Simulation summary

La₂Au₃Si in Fmmm by DFT-r2SCAN => C11 96.9 GPa, C12 53.9 GPa, C13 61.7 GPa, C22 161 GPa, C23 98.7 GPa, C33 155 GPa
Cs₂ZnNiF₆ in R3̄m by r2SCAN+U shifted to the HSE06 gap => static refractive index n(0) 1.57, electronic dielectric constant 2.47, refractive index at 589 nm 1.58, long-wavelength birefringence 0.006, birefringence Δn at 589 nm 0.006, νd 77
Ag₄BiSb in F4̄3m by DFT-r2SCAN => average Bader volume per Ag atom 18.6 Å³, average Bader volume per Bi atom 26.3 Å³, average Bader volume per Sb atom 26.9 Å³
Ag2TaV2Se6 in C2/m by DFT-r2SCAN => absolute value of the spin moment μS at the V site (SOC included) 2.04 Bohr magnetons